1. orthorhombic PbUO$_2$(SeO$_3$)$_2$ [#26]: r²SCAN nearest-neighbour Se–O distance 1.67 Å, nearest-neighbour U–O distance 1.81 Å, nearest-neighbour Pb–O distance 2.34 Å
2. monoclinic CaLaMnCrO$_6$ [#7]: r2SCAN+U nearest-neighbour Mn–O distance 1.90 Å, nearest-neighbour Cr–O distance 1.97 Å, nearest-neighbour Ca–O distance 2.37 Å, nearest-neighbour La–O distance 2.41 Å
3. CaMgZnF6 [P-31c]: r²SCAN nearest-neighbour Mg–F distance 1.98 Å, nearest-neighbour Zn–F distance 2.03 Å, nearest-neighbour Ca–F distance 2.28 Å
4. ScRh4Ge6 [I-42m]: r²SCAN nearest-neighbour Rh–Ge distance 2.38 Å, nearest-neighbour Sc–Rh distance 2.94 Å
5. Ba2CuPaS5 [Cmc21]: r2SCAN+rVV10 nearest-neighbour Cu–S distance 2.27 Å, nearest-neighbour Pa–S distance 2.55 Å, nearest-neighbour Ba–S distance 3.00 Å
6. monoclinic La$_3$Pd$_2$Sb$_4$ [#12]: r2SCAN+rVV10 nearest-neighbour Pd–Sb distance 2.66 Å, nearest-neighbour La–Pd distance 3.08 Å, nearest-neighbour La–Sb distance 3.20 Å
7. Ta3Fe8Ga [P3m1]: r²SCAN nearest-neighbour spacing d(Fe–Fe) 2.37 Å, nearest-neighbour Fe–Ga distance 2.77 Å, nearest-neighbour Ta–Fe distance 2.78 Å
8. monoclinic Sr$_3$Th$_2$PaP$_6$ [#12]: r2SCAN+rVV10 nearest-neighbour Pa–P distance 2.81 Å, nearest-neighbour Th–P distance 2.91 Å, nearest-neighbour Sr–P distance 3.07 Å
9. orthorhombic Nb$_5$Ir [#65]: r²SCAN nearest-neighbour Nb–Ir distance 2.79 Å, nearest-neighbour spacing d(Nb–Nb) 2.79 Å
10. monoclinic Zn$_2$IrBr$_8$ [#12]: r2SCAN+rVV10 nearest-neighbour Ir–Br distance 2.46 Å, nearest-neighbour Zn–Br distance 2.50 Å
11. Sc3Ti4 [P63/m]: r²SCAN nearest-neighbour spacing d(Ti–Ti) 2.93 Å, nearest-neighbour Sc–Ti distance 2.95 Å
12. rhombohedral LiSnS$_2$ [#166]: r²SCAN nearest-neighbour Li–S distance 2.67 Å, nearest-neighbour Sn–S distance 2.71 Å
13. tetragonal Mn$_2$NiRh$_5$B$_2$ [#127]: r²SCAN nearest-neighbour Rh–B distance 2.12 Å, nearest-neighbour Ni–Rh distance 2.53 Å, nearest-neighbour Mn–B distance 2.54 Å
14. tetragonal Ba$_2$TeS [#123]: r2SCAN+rVV10 nearest-neighbour Ba–S distance 3.37 Å, nearest-neighbour Ba–Te distance 3.37 Å
15. ScTaRh6 [Fm-3m]: r²SCAN nearest-neighbour Sc–Rh distance 2.74 Å, nearest-neighbour Ta–Rh distance 2.74 Å
16. Mn2FeV3(PO4)6 [P1]: r2SCAN+U nearest-neighbour P–O distance 1.50 Å, nearest-neighbour V–O distance 1.86 Å, nearest-neighbour Fe–O distance 1.92 Å, nearest-neighbour Mn–O distance 2.19 Å
17. hexagonal Co$_3$Ni$_3$Ir [#176]: r²SCAN nearest-neighbour spacing d(Ni–Ni) 2.46 Å, nearest-neighbour Co–Ni distance 2.48 Å, nearest-neighbour Co–Ir distance 2.52 Å
18. hexagonal TaFeGa [#189]: r²SCAN nearest-neighbour Fe–Ga distance 2.49 Å, nearest-neighbour Ta–Fe distance 2.66 Å
19. hexagonal NbWRh$_6$ [#187]: r²SCAN nearest-neighbour spacing d(Rh–Rh) 2.69 Å, nearest-neighbour W–Rh distance 2.70 Å, nearest-neighbour Nb–Rh distance 2.71 Å
20. tetragonal LaScPt$_2$Al [#119]: r²SCAN nearest-neighbour Pt–Al distance 2.65 Å, nearest-neighbour Sc–Pt distance 2.65 Å, nearest-neighbour La–Pt distance 3.28 Å
21. tetragonal V$_4$Mn$_3$Rh [#123]: r²SCAN nearest-neighbour V–Mn distance 2.59 Å, nearest-neighbour V–Rh distance 2.61 Å
22. Hf4Co3Ir [R-3m]: r²SCAN nearest-neighbour Hf–Co distance 2.72 Å, nearest-neighbour Hf–Ir distance 2.78 Å
23. monoclinic PbRuCl$_6$ [#12]: r2SCAN+rVV10 nearest-neighbour Ru–Cl distance 2.29 Å, nearest-neighbour Pb–Cl distance 2.91 Å
24. tetragonal Mn$_2$IrS$_4$ [#91]: r²SCAN nearest-neighbour Ir–S distance 2.37 Å, nearest-neighbour Mn–S distance 2.38 Å